Calculations on the aqueous cleavage of the Zr-N bond of Zr(OH)3-NHZr(OH)3 (a cluster model of the oxidised surface of a nitride of Zr) by F⁻ (3 further explicit waters, etchant at 1 mol/L, a path on which the metal first binds the new group) with B3LYP-D4/C-PCM (remark: this method missed its lab check; the metal has fewer neighbors than in many solids, so may react far more easily than its film; the metal may hold too few waters; ωB97M-V's barriers on metals are below measured ones; forms with a further bridge, which can be much lower, were left out) yield a free energy rise between the two structures that determine the ωB97M-V barrier (25 °C) of 56.3 kJ/mol. Calculations on the aqueous cleavage of the B-F bond of [B(OH)F2-F]⁻ by water (helped by HF) (3 further explicit waters, etchant at 1 mol/L, dissociative path) with B3LYP-D4/C-PCM (remark: this method missed its lab check; rough, as its top isn't a saddle) yield a free energy rise between the two structures that determine the ωB97M-V barrier (25 °C) of 76.2 kJ/mol. Calculations on aq. HO2⁻ oxidation of SiH2(OH)-SiF3 (Si-Si bond, Si cluster model) (reactants plus 3 explicit H2O, etchant conc. 1 M, multistep oxidative route) with B3LYP-D4/C-PCM (remark: this method missed its lab check) yield a free energy rise between the two structures that determine the ωB97M-V barrier (25 °C) of 22.1 kJ/mol. With B3LYP-D4/C-PCM, we obtain for aqueous-phase scission of the silicon–nitrogen bond in Si(OH)3-NHCH3 (a molecular model for SiCN) by the F⁻ ion (1 M etchant, 3 more waters treated explicitly, associative channel) (remark: this method missed its lab check; ωB97M-V's Si-N barriers are far below those from measured etch rates) a free energy rise between the two structures that determine the ωB97M-V barrier (25 °C) of 51.1 kJ/mol. With B3LYP-D4/C-PCM, we obtain for the HF-induced splitting of the Si–N bond in a water-solvated silicon nitride cluster (SiF3-NHSiH3) (1 M etchant, 3 more waters treated explicitly, associative channel) (remark: this method missed its lab check; ωB97M-V's Si-N barriers are far below those from measured etch rates) a free energy rise between the two structures that determine the ωB97M-V barrier (25 °C) of 42.2 kJ/mol. With B3LYP-D4/C-PCM, we obtain for aqueous-phase scission of the indium–oxygen bond in In(OH)F(H2O)-OIn(OH)2(H2O) (a molecular model for In2O3) by the OH⁻ ion (3 more waters included explicitly, 1 mol dm⁻³ etchant, proceeds by hydrolysis) (remark: this method missed its lab check; the metal has fewer neighbors than in many solids, so may react far more easily than its film; the metal may hold too few waters; ωB97M-V's barriers on metals are below measured ones; forms with a further bridge, which can be much lower, were left out) a free energy rise between the two structures that determine the ωB97M-V barrier (25 °C) of 37.1 kJ/mol. Calculations on water-induced Ge–F scission in Ge(OH)3-F under aqueous conditions (neat H₂O, associative path, 3 added explicit H₂O) with B3LYP-D4/C-PCM (remark: this method missed its lab check) yield a free energy rise between the two structures that determine the ωB97M-V barrier (25 °C) of 30.6 kJ/mol. Calculations on aqueous-phase Si–H scission of Si(OH)F2-H by the OH⁻ ion (1 M etchant, 3 more waters treated explicitly, associative channel) with B3LYP-D4/C-PCM (remark: this method missed its lab check) yield a free energy rise between the two structures that determine the ωB97M-V barrier (25 °C) of 81.9 kJ/mol. With B3LYP-D4/C-PCM, we obtain for aqueous-phase scission of the tungsten–oxygen bond in WO2(OH)-OWO2OH (a molecular model for WO3) by the OH⁻ ion (4 more waters included explicitly, 1 mol dm⁻³ etchant, proceeds by hydrolysis) (remark: this method missed its lab check; the metal has fewer neighbors than in many solids, so may react far more easily than its film; the metal may hold too few waters; ωB97M-V's barriers on metals are below measured ones; forms with a further bridge, which can be much lower, were left out) a free energy rise between the two structures that determine the ωB97M-V barrier (25 °C) of 37.2 kJ/mol. With B3LYP-D4/C-PCM, we obtain for the wet-etch step in which aqueous HF cleaves the Ge-H bond of SiGe (modeled as the cluster GeH(SiH3)F-H) (1 M etchant, 3 more waters treated explicitly, associative channel) (remark: this method missed its lab check; ωB97M-V's barriers for Ge and SiGe are far above those from measured etch rates) a free energy rise between the two structures that determine the ωB97M-V barrier (25 °C) of 125.8 kJ/mol. Calculations on Si(GeH3)2F-H + H2O (aqueous Si-H cleavage, SiGe cluster model) (neat H₂O, associative path, 3 added explicit H₂O) with B3LYP-D4/C-PCM (remark: this method missed its lab check) yield a free energy rise between the two structures that determine the ωB97M-V barrier (25 °C) of 85.7 kJ/mol. With B3LYP-D4/C-PCM, we obtain for Si–O bond cleavage in Si(OH)3-OAl(OH)2(H2O) (aluminum silicate cluster model) by HF2⁻ in aqueous solution (1 M etchant, 3 more waters treated explicitly, associative channel) (remark: this method missed its lab check; the metal has fewer neighbors than in many solids, so may react far more easily than its film; the metal may hold too few waters; forms with a further bridge, which can be much lower, were left out) a free energy rise between the two structures that determine the ωB97M-V barrier (25 °C) of 63.9 kJ/mol.